DFT results

At the PBE+D3(BJ) level, Si2GeO6 (C222) (+2% biaxial strain in the (010) plane) shows a strain energy of 6.194 meV atom⁻¹ and a direction-averaged in-plane stress σip (positive for tension) of 3.415 GPa.
According to SevenNet-0 (machine-learned potential), AlGaIn2O6 (R3, rhombohedral) (+2% isotropic strain within the (0001) plane) has a strain energy of 9.404 meV atom⁻¹ and a direction-averaged in-plane stress σip (positive for tension) of 6.594 GPa.